{"formula": "SrY₃In₄", "sg": "P4/mmm, No. 123", "xc": "r2SCAN", "E_f [eV per atom]": -0.56}